NaLiInBr3 in P21/m
functional: r²SCAN+rVV10
splitting of the top two valence bands: 0.02 eV

AsOF in P21
functional: r²SCAN+rVV10
splitting of the top two valence bands: 0.80 eV

CsTc(O2)2NCl in P212121, no. 19
functional: r2SCAN
splitting of the top two valence bands: 0.00 eV

ThSF2 in Pmmn, no. 59
functional: r2SCAN
splitting of the top two valence bands: 0.28 eV